DFT results

* Ba4Zn2PNAs2 (space group Pm): r2SCANh (remark: doubtful: it includes the strain energy of another functional's geometry) alloy formation enthalpy from the P21/m parent compounds Ba2ZnNAs and Ba2ZnPAs 17.18 meV atom⁻¹